compound, system, functional, remark, result
W-for-Ni substitution at the Σ5 (210)[001] STGB of fluorite NiSi₂, one impurity atom per 1.30 nm², RPBE, not checked against measurements; the cut leaves faces that lie above the crystal's plain ones, Rice-Wang change in the work of separation per solute atom (negative if embrittling) (solute at its most stable site on either fracture surface) 0.45 eV
"initially bare Ag(100), after adsorbing 6.0 F per nm²", 1.33 nm² cell, r2SCAN+rVV10, -, mean Bader charge (added F bonded to 4 Ag) -0.71 e; mean F-Ag bond length (added F bonded to 4 Ag) 2.372 Å
3C-carborundum, "gold-on-silicon substitution (AuSi), 3C polytype, charge +2, spin 1/2, about C3v symmetry, nucleus: C with 3 Si at 1.88 to 1.91 Å and 1 Au at 2.09 Å, 3.45 Å from the atom with the most spin, mean of 3 alike", PBEsol on HSE06 geometries, -, isotropic ¹³C hyperfine coupling a 2.54 MHz; axial ¹³C hyperfine coupling b (A∥ = a + 2b) 6.18 MHz; net spin on the atom (in its Voronoi cell) 0.061 electrons
ZnO (P63mc) with As on 1.39% of the Zn sites (5.9×10²⁰ cm⁻³), "periodic array of neutral dopants, at the undoped r2SCAN lattice, site symmetry m, no spin-orbit coupling", LAK on r2SCAN geometries, "the same calculation in HSE06 missed its lab check; another form is close in energy, and other methods may prefer it", optical effective mass along c (undoped host with as many electrons in rigid bands) 0.389 m_e; optical effective mass perpendicular to c (undoped host with as many electrons in rigid bands) 0.403 m_e
c-boron nitride, "silicon-hydrogen pair (Si_B–Hᵢ), charge +1, spin 1/2, about C3v symmetry, nucleus: B with 4 N at 1.53 to 1.60 Å and 1 H at 1.60 Å, 1.6 Å from the atom with the most spin, mean of 3 alike", HSE06, this charge is never the stable one; in a test radical the isotropic part was over 25% off the all-electron value, isotropic ¹¹B hyperfine coupling a 12.6 MHz; axial ¹¹B hyperfine coupling b (A∥ = a + 2b) 1.71 MHz
polar orthorhombic (Pca21) Hf0.5Zr0.5O2 with Ge on 6.25% of the cation sites and Ce on 6.25% of the cation sites, "stress-free, one quasi-random Hf14Zr14Ge2Ce2O64 cell", r2SCAN+rVV10, -, volume per cation site 33.91 Å³; mean polar displacement of the anions from their fluorite sites 0.234 Å
hydroxylated anatase TiO₂(001) slab with 4.7 terminally bound OH per nm² of surface, "C atom (in C3H8O2Ti; bonded to 3 H and C; one of 2 alike) of the adsorbed product of the step (O)2Ti(OiPr)2* + H2O → (O)2Ti(OH)(OiPr)* + iPrOH (earlier: Ti(OiPr)4 binds at O-H and loses OiPr as iPrOH, then the grafted group loses OiPr as iPrOH to another O-H), adsorbed at an areal density of 0.78/nm²", r2SCAN ΔSCF on r2SCAN+rVV10 geometries, "its lab check passed, but had no case like this; the real surface's full reconstruction is left out; the product may have lower forms", "core-level C 1s binding energy (from the vacuum level of the adsorbate-free surface, calibrated to one measured line) 289.80 eV"
non-crystalline Al₂O₃ bearing 7.2 fluorine atoms per nm², "etch step *AlF2 + *O + HF(g) + H2O(g) → *AlF2-F + *O-H + H2O(g), where F is shared with Al (HF splitting its H-F bond over AlF2 and O, with H2O as the proton's relay), initial bonded neighbors of the site's Al atom: F 1.65 Å, F 1.72 Å, O 1.79 Å, O 1.82 Å, 1.11 nm² slab cell", rev-vdW-DF2//r2SCAN+rVV10, "not checked against measurements; a higher saddle may lie on the way; one patch of a glass that a learned potential made; one site of one small amorphous model; other bonds change too; the barrier may be largely the molecule's release from another site; the molecule first splits at other atoms; the saddle covers only a later part of the step; the saddle covers only part of the step; the surface is metastable, as it has a lower form", reverse barrier (from an intermediate) 0.44 eV
the aqueous cleavage of the Ge-Ge bond of GeH3-GeH3 (a cluster model of germanium) by water (helped by H3PO4), "3 further explicit waters, etchant at 1 mol/L, direct path with no adduct", r2SCAN-D4/SMD//B3LYP-D4, this method missed its lab check; ωB97M-V's barriers for Ge and SiGe are far above those from measured etch rates, "Gibbs energy barrier at 25 °C (largest rise from the reactants or any minimum reached first) 169.2 kJ/mol; log10 of the Eyring rate per bond in s⁻¹ (25 °C, 1 mol/L of etchant) -16.8"
"H/Si(001)-(2×1), H-covered everywhere but the reaction site", "reaction SiF4(g) → SiF3* + F* (dissociative adsorption) at neighbouring atoms of two dimers in one row (bare Si and bare Si), surface cell area 2.36 nm²", r2SCAN+rVV10, this method missed its lab check on barriers, activation barrier (from the adsorbed state) 0.49 eV; transition-state energy (relative to the separated reactants) 0.23 eV; reverse barrier 2.28 eV; overall barrier (largest rise from any state to a later one) 0.49 eV
[Zr(H₃SiO₄)(OH)(H₂O)₆]^2+ + H₄SiO₄ <=> [Zr(H₃SiO₄)₂(H₂O)₆]^2+ + H₂O (aqueous), "ligand, in any protonation state: silicate", PBE0-D3(BJ)/SMD//B3LYP-D4 with no outer waters, "not checked against measurements, and ωB97M-V/SMD's mean absolute error on binding constants is 9.3 log units", log10 of the equilibrium constant at 25 °C 3.6
underdense amorphous InGaZnO₄ of density 5.24 g/cm³, "H atom (neighbours Zn at 1.56 Å (which has 2 O), Zn at 1.99 Å (4 O); nearest O at 2.50 and 2.64 Å) at an O vacancy with one H 2.5 Å away (charge 0; as H on metal; the missing O was bonded to 1 Ga and 2 Zn; the metals nearest to the vacant site are Ga at 1.7 Å, Zn at 1.8 Å, Zn at 2.2 Å, Ga at 3.5 Å and Zn at 3.6 Å)", HSE06 on r2SCAN geometries, not checked against measurements; a learned potential made the glass; this form is never the stable one in HSE06, isotropic ¹H hyperfine coupling 64.1 MHz; principal ¹H hyperfine value (smallest in size) 61.6 MHz; principal ¹H hyperfine value (middle in size) 62.1 MHz; principal ¹H hyperfine value (largest in size) 68.8 MHz